{"compound": "β-trisilicon tetranitride", "space_group": "No. 176", "system": "vacancy–silicon complex (V_N–Si_N), 3-fold Si-coordinated N site (mean distance 1.74 Å) and 3-fold Si-coordinated N site (mean distance 1.74 Å), total magnetic moment 0 μB for q = -2 and 1 μB for q = -3", "method": "HISS", "remark": "such values missed their lab check", "Franck–Condon relaxation energy in charge state -2 after a vertical transition from charge state -3 [eV]": 0.83, "S (q = -2, from the q = -3 geometry)": 15, "effective harmonic phonon energy of the q = -2 potential energy curve in the -2/-3 configuration coordinate diagram [meV]": 46, "Franck–Condon relaxation energy in charge state -3 after a vertical transition from charge state -2 [eV]": 0.78, "S (q = -3, from the q = -2 geometry)": 14, "effective harmonic phonon energy of the q = -3 potential energy curve in the -2/-3 configuration coordinate diagram [meV]": 45}
{"compound": "alpha-quartz SiO2", "space_group": "P3221", "system": "Sn on Si's site next to a vacancy of O, net spin 0 μB at charge 0 and 1 μB at charge -1", "method": "DD-r2SCAN", "remark": "such values missed their lab check", "Franck–Condon relaxation energy in charge state 0 after a vertical transition from charge state -1 [eV]": 1.80, "S (q = 0, from the q = -1 geometry)": 79, "effective harmonic phonon energy of the q = 0 potential energy curve in the 0/-1 configuration coordinate diagram [meV]": 19, "Franck–Condon relaxation energy in charge state -1 after a vertical transition from charge state 0 [eV]": 1.95, "S (q = -1, from the q = 0 geometry)": 77, "effective harmonic phonon energy of the q = -1 potential energy curve in the 0/-1 configuration coordinate diagram [meV]": 22}
{"compound": "monoclinic hafnium(IV) oxide", "system": "copper substituting for hafnium (Cu_Hf), spin state with total moment 2 μB for defect charge +1 and 1 μB for defect charge 0", "method": "DD-r2SCAN", "remark": "the same atoms are lower as another defect; the spin is unsure; from an extrapolated curve; such values missed their lab check", "Franck–Condon relaxation energy in charge state +1 after a vertical transition from charge state 0 [eV]": 1.06, "S (q = +1, from the q = 0 geometry)": 35}
{"compound": "c-elemental silicon", "system": "oxygen–vacancy complex (Oᵢ–V_Si), spin state with total moment 0 μB for defect charge 0 and 1 μB for defect charge -1", "method": "HSE", "remark": "such values missed their lab check", "Franck–Condon relaxation energy in charge state 0 after a vertical transition from charge state -1 [eV]": 0.15, "S (q = 0, from the q = -1 geometry)": 10, "effective harmonic phonon energy of the q = 0 potential energy curve in the 0/-1 configuration coordinate diagram [meV]": 14, "Franck–Condon relaxation energy in charge state -1 after a vertical transition from charge state 0 [eV]": 0.18, "S (q = -1, from the q = 0 geometry)": 11, "effective harmonic phonon energy of the q = -1 potential energy curve in the 0/-1 configuration coordinate diagram [meV]": 16}